PBEsol run on cubic Na3TeF (Pm-3m, cubic), +1.5% biaxial strain in the (001) plane, other dimensions held finished: conduction-band effective mass = 0.23 mₑ
PBEsol run on monoclinic MgMnMo2O8 (P2, monoclinic), +1% biaxial strain in the (010) plane, other dimensions held (remark: doubtful) finished: conduction-band effective mass = 1.29 mₑ
r2SCAN+D3(BJ) run on monoclinic C2H6Hg2O6Se2 (C2/c, monoclinic), at 6 GPa finished: conduction-band effective mass = 0.47 mₑ
optB88-vdW run on Rb2TeCl4Br2 (I4/mmm), on the lattice of Cs2TeCl4Br2 finished: conduction-band effective mass = 0.51 mₑ